Calculated properties

crystal  case  theory  remark  imaginary vibrational frequency of N in the fixed host (lowest of three modes) [cm⁻¹]  vibrational frequency of N in the fixed host (middle of three modes) [cm⁻¹]  vibrational frequency of N in the fixed host (highest of three modes) [cm⁻¹]
one nitrogen atom introduced into the amorphous W64B20N16 structure  in one cell, at the highest saddle of the easiest endless path, with nearby atoms B 1.41, W 2.02, W 2.06 Å away  r2SCAN meta-GGA  a learned potential made the glass  99  430  828